Simulation summary

Cu5Zn2Ge [I4/mmm]; DFT-r2SCAN; interband ε2 (3 eV): 9.7; interband ε2 (5 eV): 6.6
tetragonal WRh₅Zn₄ [P4/mmm]; DFT-r2SCAN; interband ε2 (0.5 eV): 70; interband ε2 (0.75 eV): 38; interband ε2 (1 eV): 27; interband ε2 (1.25 eV): 19; interband ε2 (1.5 eV): 19; interband ε2 (2 eV): 17
Ba3Pd2Ag [R-3c]; DFT-r2SCAN; interband ε2 (3 eV): 7.6; interband ε2 (5 eV): 3.1
tetragonal MgHf₂Au₂ [P4/mbm]; DFT-r2SCAN; interband ε2 (0.5 eV): 44; interband ε2 (0.75 eV): 39; interband ε2 (1 eV): 45; interband ε2 (1.25 eV): 33; interband ε2 (1.5 eV): 25; interband ε2 (2 eV): 20
tetragonal Ba₂PtZn₃Sn₄ [P4̄m2]; DFT-r2SCAN; interband ε2 (0.5 eV): 76; interband ε2 (0.75 eV): 51; interband ε2 (1 eV): 33; interband ε2 (1.25 eV): 15; interband ε2 (1.5 eV): 12; interband ε2 (2 eV): 21
orthorhombic BaSrMg₆ [Amm2]; DFT-r2SCAN; interband ε2 (3 eV): 4.6; interband ε2 (5 eV): 1.9
La3Pt2Ga4 [C2/m]; DFT-r2SCAN; interband ε2 (0.5 eV): 71; interband ε2 (0.75 eV): 51; interband ε2 (1 eV): 36; interband ε2 (1.25 eV): 26; interband ε2 (1.5 eV): 25; interband ε2 (2 eV): 16
orthorhombic Ba₄PdAg₃ [Pmm2]; DFT-r2SCAN; interband ε2 (0.5 eV): 24; interband ε2 (0.75 eV): 17; interband ε2 (1 eV): 18; interband ε2 (1.25 eV): 17; interband ε2 (1.5 eV): 16; interband ε2 (2 eV): 10
tetragonal Mn₂Co₂IrPtGa₂ [P4̄m2]; DFT-r2SCAN; interband ε2 (3 eV): 18; interband ε2 (5 eV): 8.2
hexagonal TiSe (titanium monoselenide) [P6̄m2]; DFT-r2SCAN; interband ε2 (0.5 eV): 24; interband ε2 (0.75 eV): 22; interband ε2 (1 eV): 26; interband ε2 (1.25 eV): 30; interband ε2 (1.5 eV): 22; interband ε2 (2 eV): 17
tetragonal Nb₃VW₄ [P4/mmm]; DFT-r2SCAN; interband ε2 (0.5 eV): 49; interband ε2 (0.75 eV): 29; interband ε2 (1 eV): 26; interband ε2 (1.25 eV): 25; interband ε2 (1.5 eV): 26; interband ε2 (2 eV): 21
TaZn5 [Cmmm]; DFT-r2SCAN; interband ε2 (0.5 eV): 21; interband ε2 (0.75 eV): 21; interband ε2 (1 eV): 20; interband ε2 (1.25 eV): 21; interband ε2 (1.5 eV): 22; interband ε2 (2 eV): 21
orthorhombic Mg₂PdZn [Cmcm]; DFT-r2SCAN; interband ε2 (0.5 eV): 79; interband ε2 (0.75 eV): 41; interband ε2 (1 eV): 28; interband ε2 (1.25 eV): 26; interband ε2 (1.5 eV): 27; interband ε2 (2 eV): 14
tetragonal Sr₂Au₄Zn₃Bi [P4̄m2]; DFT-r2SCAN; interband ε2 (3 eV): 5.0; interband ε2 (5 eV): 5.4
monoclinic Mo₂Rh₄Pt₃ [C2/m]; DFT-r2SCAN; interband ε2 (3 eV): 22; interband ε2 (5 eV): 6.2
Zr2RhGa2 [P4/mbm]; DFT-r2SCAN; interband ε2 (0.5 eV): 34; interband ε2 (0.75 eV): 30; interband ε2 (1 eV): 28; interband ε2 (1.25 eV): 28; interband ε2 (1.5 eV): 21; interband ε2 (2 eV): 21
rhombohedral Li₄AmAs₂ [R3̄m]; DFT-r2SCAN; interband ε2 (3 eV): 8.8; interband ε2 (5 eV): 8.2
tetragonal KSrF₄ [I4₁/amd]; DFT-r2SCAN; interband ε2 (0.5 eV): 0.50; interband ε2 (0.75 eV): 0.13; interband ε2 (1 eV): 0.24; interband ε2 (1.25 eV): 0.56; interband ε2 (1.5 eV): 0.34; interband ε2 (2 eV): 0.14
trigonal Ni₂ZnGe₂ [P3̄m1]; DFT-r2SCAN; interband ε2 (0.5 eV): 21; interband ε2 (0.75 eV): 19; interband ε2 (1 eV): 22; interband ε2 (1.25 eV): 23; interband ε2 (1.5 eV): 23; interband ε2 (2 eV): 23
orthorhombic Ni₂IrSi [Fmmm]; DFT-r2SCAN; interband ε2 (3 eV): 17; interband ε2 (5 eV): 7.8
monoclinic Mg₈PtAg₂ [C2/m]; DFT-r2SCAN; interband ε2 (3 eV): 6.5; interband ε2 (5 eV): 1.9
monoclinic Ba₂ZnSn [P2₁/m]; DFT-r2SCAN; interband ε2 (3 eV): 8.6; interband ε2 (5 eV): 4.6
hexagonal YRh₃Cu₂ [P6/mmm]; DFT-r2SCAN; interband ε2 (0.5 eV): 96; interband ε2 (0.75 eV): 69; interband ε2 (1 eV): 66; interband ε2 (1.25 eV): 51; interband ε2 (1.5 eV): 34; interband ε2 (2 eV): 24
tetragonal Sc₆Ga₂CO [P4/mmm]; DFT-r2SCAN; interband ε2 (0.5 eV): 6.0; interband ε2 (0.75 eV): 4.2; interband ε2 (1 eV): 6.0; interband ε2 (1.25 eV): 11; interband ε2 (1.5 eV): 23; interband ε2 (2 eV): 22